Calculated properties

According to DFT-r2SCAN, a neutral Zr vacancy (site 4 of 4) in Zr7C2N5 (space group C2/m) (42-atom cell) has an average outward relaxation of the first-neighbor shell around the defect of 0.127 Å and a largest host-atom relaxation distance of 0.128 Å. At the DFT-r2SCAN level, monoclinic Y2AlCo2Ir (space group C2/m) shows a density of 8.646 g cm⁻³, a mean nearest-neighbour distance of 2.631 Å, a unit-cell edge length a of 8.425 Å, a lattice parameter b of 5.322 Å, a cell length c of 5.096 Å and a β (conventional cell) of 120.1 deg. At the DFT-r2SCAN level, Pt substituting for Pd (PtPd) in L12 TiPd3 (Pt doping level: 2.08%) shows a unit-cell edge length a of 3.894 Å, an average distance from the impurity site to the 12 nearest atoms of 2.753 Å and a volumetric strain based on volume per atom of 0.054 %. At the DFT-r2SCAN level, Ra substituting for Cs in CsZn4As3 (space group P4/mmm) (1 in 4) shows a substitutional energy of -0.5 eV. According to PBEsol+D3(BJ), C substituting for N (CN) (site 2 of 8) in monoclinic Ga3AlB4N8 (space group Pm) (C doping level: 6.25%) (remark: doubtful) has a net spin magnetic moment per cell of 0.500 μB and a largest atomic spin magnetic moment of 0.185 μB. At the DFT-HSE06 level, the (010) surface of TaNbMo2 (space group Cmm2) (4.6 Å film) shows a theoretical band-gap energy of 0.0 eV. According to rVV10, neutral Se on the Zr site (SeZr) in trigonal Hf2ZrSe2Te4 (space group P3m1) (calculated in a cell of 36 atoms) has an electronic DOS in a window of about ±0.4 eV centered on the Fermi energy of 0.225 states/eV per atom. At the DFT-r2SCAN level, rhombohedral CoB2SnO6 (space group R-3) shows a theoretical largest energy gap near the Fermi level of 1.874 eV and a theoretical energy gap between occupied and unoccupied states of 1.874 eV. According to DFT-HSE06, Si substituting for Bi in MnBiSe2I (space group C2/m) (25% Si) (remark: not the ground state) has a theoretical largest energy gap near the Fermi level of 1.510 eV, a theoretical energy gap between occupied and unoccupied states of 1.510 eV, a net spin magnetic moment per cell of 19 μB and a largest atomic spin magnetic moment of 4.525 μB. At the DFT-HSE06 level, a neutral Sb vacancy (next to 4 Ga) in InGa4As2Sb3 (space group Cm) (30-atom cell, from the pure elements) (remark: doubtful: it includes the strain energy of another functional's geometry) shows a defect formation energy of 3.6 eV. According to DFT-HSE06, O substituting for N (ON) (next to 2 Ga and 2 In) in orthorhombic InGa4N5 (space group Imm2) (1/15 substitution) (remark: doubtful: it includes the strain energy of another functional's geometry) has a substitutional energy of -1.3 eV. At the DFT-r2SCAN level, a (101) slab of tetragonal Y2Ti2O5S2 (space group I4/mmm) (t_film = 7.4 Å) shows an electron affinity (EA) of 3.6 eV. At the DFT-r2SCAN level, Cl substituting for S in Cs2CdS2 (space group Ibam) (1 in 12) shows a theoretical largest energy gap near the Fermi level of 1.478 eV and a theoretical energy gap between occupied and unoccupied states of 0.583 eV. At the DFT-HSE06 level, orthorhombic Mg3ZnSe3Te (space group Pmm2) shows a volume of 27 A^3/atom. According to DFT-HSE06, Be substituting for Co (BeCo) in L10 CoPt (1/16 substitution) has a largest atomic spin magnetic moment of 2.429 μB. At the DFT (LDA) level, a (100) slab of orthorhombic TiCoAl (space group Cmcm) (t_film = 7.7 Å) shows a work function of 3.8 eV.